harmonic transition-state theory on r2SCAN+rVV10//rev-vdW-DF2 gives N2O* → NO* + N* on Ru(0001) precovered with 1.3 dmpd nm⁻² (1.59 nm² cell, dmpd: 2,4-dimethylpentadienyl) (remark: the same calculation in rev-vdW-DF2 missed its lab check on clean surfaces' barriers) a log₁₀ of the forward rate constant kf (s⁻¹) at 200 °C of 10.9, a log₁₀ of the forward rate constant kf (s⁻¹) at 300 °C of 11.3, a log₁₀ of the forward rate constant kf (s⁻¹) at 400 °C of 11.5, a log10(k_rev/s⁻¹) at 300 °C, per site at unit coverages of -8.1 and a base-10 logarithm of the reaction probability per incident gas molecule at 300 °C, if not blocked by the layer of 0.0.